Na5MnO4 (Pmn21) by HSE03 (remark: doubtful) -> calculated largest Eg near the Fermi energy 2.510 eV
KHg₂ (100) surface (Imma, no. 74), thickness t = 7.6 Å by DFT-PBEsol -> mean density of states in a window of roughly ±0.2 eV centred on EF 0.421 states/eV per atom
MgC2 (I4/mmm), (001) surface, 14.1 Å film by DFT-PBEsol -> E_surf 1.1 J/m^2
HfTiSiGe (Pmmm, no. 47) by DFT (r2SCAN) -> mean density of states in a window of roughly ±0.4 eV centred on EF 0.497 states/eV per atom
Si2GeSn (R3m), (11-20) surface, 6.1 Å film, hydrogen-capped by DFT-PBEsol -> ionisation energy 4.7 eV
TiNbAl₆ (C2/m, no. 12), In(Al) (next to 8 Al, 1 Nb and 3 Ti), 1 in every 18 substituted by DFT (r2SCAN) -> lattice parameter a 9.461 Å, b-axis length 3.842 Å, unit-cell edge length c 7.701 Å, ⟨dNN⟩ (dopant site, 12-fold coordination) 2.877 Å, relative change in volume per atom 1.705 %
CoNiBr₄ (P2/m, no. 10), isolated sheet, number of layers: 2 by RPBE -> E_vac − E_CBM 5.4 eV
Si2CGe (R3m), (11-20) surface, 5.1 Å film by DFT-PBEsol -> work function 4.8 eV
Y2Sc2InN5 (C2/m) by PET-OMat-S (machine-learned potential) -> frequency of the lowest Γ-point optical mode (negative values denote imaginary frequencies) 113.6 1/cm
CoPtSi4 (R-3m) by r2SCAN+rVV10 -> mean density of states in a window of roughly ±0.2 eV centred on EF 0.176 states/eV per atom
BiSbSe₂Te (R3m, no. 160), isolated sheet, 1 ML by r2SCAN+D3(BJ) (remark: doubtful) -> ionisation energy 5.3 eV
Sc₄Y₃N₇ (C2/m, no. 12), V(Y)⁰ (site 2 of 2), calculated in a cell of 42 atoms by DFT (r2SCAN) -> average displacement of first-nearest-neighbor atoms away from the defect site 0.161 Å, maximum host-atom displacement Δr_max 0.175 Å